First-principles data

* ScGaInAlN4 [P1], 2 + 2 superlattice: r²SCAN average distance d_avg from Ga to the 4 nearest atoms 1.961 angstrom
* BiGaInAs [Pmm2, #25], 1/1 superlattice: r²SCAN average distance d_avg from Ga to the 4 nearest atoms 2.633 angstrom